Computed values

compound  system  theory  La IAO atomic charge [e]  SO4 ligand charge (IAO) [e]  average IAO charge per water ligand [e]  net atomic charge of the most positive H from IAO population analysis [e]
[La(SO4)(H2O)8]⁺ in aqueous solution  capped square antiprismatic, singlet, ligand bound by 1 sulfuryl O; ligand, in any protonation state: sulfate  ωB97M-V/SMD//B3LYP-D4 with no outer waters  1.70  -1.59  0.11  0.426